Simulation summary

Compound  Space group  Method  Remark  Magnetization M [μB per atom]
alpha-aluminium orthophosphate  -  hybrid DFT (HSE06)  -  0.00
Ag2NiMnO4  P2/m  r2SCAN+U  -  0.00
ordered GeSe0.75S0.25  Pmn2_1  r2SCAN+rVV10  -  0.00
Mg4CoCu3  Pmm2  DFT (r2SCAN)  -  0.20
Ag2SnTeSe2  Cmc21  r2SCAN+rVV10  -  0.00
Hf4ZnC2N  P63/mmc  DFT (r2SCAN)  -  0.00
Cu2MgSiSe2S2  Pmn2_1  r2SCAN+rVV10  -  0.00
Ge2Te3  C2/m  r2SCAN+U+rVV10  -  0.00
Li6Ni9FeO20  P-1  r2SCAN+U  -  0.00
MnPdSeO6  P-31c  r2SCAN+U  -  0.00
cubic distrontium silicide  -  DFT (r2SCAN)  -  0.00
CuMg30AlO32  P4/mmm  hybrid DFT (HSE06)  -  0.00
TaMn3  Fm-3m  DFT (r2SCAN)  -  0.30
Hf2AlSi2  P4/mbm  DFT (r2SCAN)  -  0.00
GdTl3  Pm-3m  DFT (r2SCAN)  -  0.00
ordered SiSe0.75S0.25  Pmn2_1  r2SCAN+rVV10  -  0.00
Cu2SiSe3  Cc  r2SCAN+D4  -  0.00
Sr2Cu(AsO4)2  C2/m  r2SCAN+U  -  0.00
La2Pt3Si  P2_1/m  DFT (r2SCAN)  -  0.00
Sc2Ti2N3  I4/mmm  DFT (r2SCAN)  -  0.00
CdGa4P4S  R3m  HSE06+D3  -  0.00
L12 NbRu3  -  DFT-PBEsol  -  0.00
Au (gold)  -  DFT (r2SCAN)  -  0.00
BiScTe3  R3m  optB88-vdW  -  0.00
NaGdBi  I4/mmm  r2SCAN+rVV10  the magnetic order is undecided  2.64
Cs2OsO5  Fmm2  DFT (r2SCAN)  -  0.00
ordered CuIn0.5Al0.5S2  I-4  DFT (r2SCAN)  -  0.00
AlAsO3 (aluminium arsenite)  R-3  DFT (r2SCAN)  -  0.00
Sr3Se2S  Cc  r2SCAN+rVV10  -  0.00
SrGeN  P4/nmm  r2SCAN+rVV10  -  0.00
Nd6C3F2  C2/m  hybrid DFT (HSE06)  4f moments left out  0.00
MnPd6Zn5  Cmmm  DFT (r2SCAN)  -  0.00